Calculated properties

DFT-r2SCAN predicts that Al24 Ca16 Cr3 O64 S1 (I4̄, no. 82) has a mass density of 2.60 g/cm3, an E_hull (compound itself excluded from the hull) of 21 meV per atom and a cohesive energy per atom of 6.03 eV atom⁻¹.